MgZnHfO₄ (space group Imma, No. 74) by DFT (PBEsol) -> elastic-constant Debye temperature T_D 479.0 K
ScZnCoGa (space group F4̄3m, No. 216) by DFT (PBEsol) -> elastic-constant Debye temperature T_D 313.8 K
NaZn2AlTe4 (space group I-42m) by optPBE-vdW -> elastic-constant Debye temperature T_D 171.4 K
SrCaCdAsSb (space group Cmc2₁, No. 36) by PET-OMat-S (machine-learned potential) -> elastic-constant Debye temperature T_D 224.6 K